{"formula": "(331) cubic dimagnesium stannide surface", "xc": "r2SCAN", "γ_surf [J/m^2]": 0.65}
{"formula": "(10-11) Bi2RhNi surface", "sg": "P-3m1, #164", "case": "spin-restricted", "xc": "r2SCAN", "γ_surf [J/m^2]": 0.61}
{"formula": "(0001) Pb3CuY5 surface", "sg": "P63/mcm, #193", "xc": "PBE", "γ_surf [J/m^2]": 0.98}
{"formula": "(110) Rh2ThB2C surface", "sg": "I4/mmm, #139", "xc": "r2SCAN", "γ_surf [J/m^2]": 1.98}
{"formula": "(10-11) SnLi2Cl6 surface", "sg": "P-31m, #162", "xc": "r2SCAN+rVV10", "γ_surf [J/m^2]": 0.21}
{"formula": "(331) nickel digermanide surface", "sg": "Fm-3m, #225", "case": "spin-restricted", "xc": "r2SCAN+rVV10", "γ_surf [J/m^2]": 1.14}
{"formula": "(100) AgLiO2 surface", "sg": "P21/c, #14", "case": "alt. termination", "xc": "r2SCAN+rVV10", "remark": "may be polar", "γ_surf [J/m^2]": 1.77}
{"formula": "(001) InAcSi surface", "sg": "Imma, #74", "xc": "r2SCAN", "γ_surf [J/m^2]": 0.97}